Calculated properties

bare, unpassivated amorphous Al2O3, surface Al atom (bonded to 4 O, and to Cl of the adsorbate; 1.0 Å below the adsorbate-free surface's top heavy atom) beside reacted BCl3 (split into BCl2 (on Al and O) and Cl (on Al)), coverage 0.90 per nm² | r2SCAN ΔSCF on r2SCAN+rVV10 geometries (remark: its lab check passed, but had no case like this; one small patch, and a learned potential made the glass; other products may be lower) | core-level Al 2p3/2 binding-energy shift (relative to the substrate's own line) 0.60 eV | initial-state part of the Al 2p3/2 shift (relative to the substrate's own line) 0.59 eV | final-state (screening) part of the Al 2p3/2 shift (relative to the substrate's own line) 0.01 eV
Ge(100)-(2×1) slab with one SH at the same end of every dimer in a row and one H at the opposite end, Al atom (in C2H6Al; bonded to 2 C, and to 2 S of the surface) of the adsorbed product of the step S-H* + AlMe3 → S-AlMe2* + CH4, coverage 0.78 per nm² | PBEsol ΔSCF on r2SCAN+rVV10 geometries (remark: not checked against measurements; the product may have lower forms) | core-level Al 2p3/2 binding-energy shift (relative to Al bonded to 3 C in gaseous AlMe3) -1.62 eV
Si(100)-(2×1), with one NH2 and one H on each dimer, and every NH2 on the same side of the row, Al atom (bonded to O and 2 C, and to N of the surface) of intact adsorbed AlMe2(OiPr), coverage 0.85 per nm² | PBEsol ΔSCF on r2SCAN+rVV10 geometries (remark: not checked against measurements) | core-level Al 2p3/2 binding-energy shift (relative to Al bonded to O and 2 C in gaseous AlMe2(OiPr)) -2.70 eV
bare, unpassivated (10-10) AlN, surface Al atom (bonded to 3 N, and to C of the adsorbate; level with the adsorbate-free surface's top heavy atom) beside intact adsorbed CF2, coverage 1.08 per nm² | r2SCAN ΔSCF on r2SCAN+rVV10 geometries (remark: its lab check passed, but had no case like this; at best metastable, as a reacted form is lower) | core-level Al 2p3/2 binding-energy shift (relative to the substrate's own line) -0.02 eV | initial-state part of the Al 2p3/2 shift (relative to the substrate's own line) -0.13 eV | final-state (screening) part of the Al 2p3/2 shift (relative to the substrate's own line) 0.11 eV
gaseous aluminium trifluoride (AlF3), Al atom (bonded to 3 F), isolated molecule | CCSD(T) with a fixed core hole on r2SCAN+rVV10 geometries (remark: its lab check passed, but lacked some of these elements) | core-level Al 2p3/2 binding-energy shift (relative to Al bonded to 3 Cl in gaseous AlCl3) 0.81 eV
bare anatase TiO2(101), Al atom (bonded to O and 2 C, and to O of the surface) of intact adsorbed AlMe2(OiPr), coverage 0.86 per nm² | PBEsol ΔSCF on r2SCAN+rVV10 geometries (remark: not checked against measurements) | core-level Al 2p3/2 binding-energy shift (relative to Al bonded to O and 2 C in gaseous AlMe2(OiPr)) -1.08 eV
bare Pt(111) surface, Al atom (bonded to 9 Pt of the surface) of the adsorbed product of the step AlMe2* → AlMe* + Me* (earlier: AlMe3 monomer dissociates at its bond to Me), coverage 0.94 per nm² | r2SCAN ΔSCF on r2SCAN+rVV10 geometries (remark: not checked against measurements; one Me had left the Al atom beforehand, which the equation doesn't show; the program warned about the relaxation's electronic state; the product may have lower forms) | core-level Al 2p3/2 binding-energy shift (relative to Al bonded to 3 C in gaseous AlMe3, after adding the adsorbate-free surface's work function) -0.81 eV | initial-state part of the Al 2p3/2 shift (relative to Al bonded to 3 C in gaseous AlMe3, after adding the adsorbate-free surface's work function) 2.49 eV | final-state (screening) part of the Al 2p3/2 shift (relative to Al bonded to 3 C in gaseous AlMe3, after adding the adsorbate-free surface's work function) -3.30 eV
hydroxylated β-Ga2O3(010) at a terminal OH coverage of 5.8 nm⁻² and a bridging OH coverage of 5.8 nm⁻², Al atom (in C4H10AlO; bonded to O and C, and to 3 O of the surface) of the adsorbed product of the step O-H* + AlMe2(OiPr) → O-AlMe(OiPr)* + CH4, coverage 0.73 per nm² | PBEsol ΔSCF on r2SCAN+rVV10 geometries (remark: not checked against measurements; the product may have lower forms) | core-level Al 2p3/2 binding-energy shift (relative to Al bonded to O and 2 C in gaseous AlMe2(OiPr)) -0.65 eV